Computed values

AsOF in P21/c by HSE06+D3(BJ) -> theoretical minimum vertical band gap 5.356 eV, energy difference ΔE with respect to the P21 phase -14.64 meV atom⁻¹
C15H30InN3O3S3 in P-1 by HSE12 -> theoretical E_gap 5.29 eV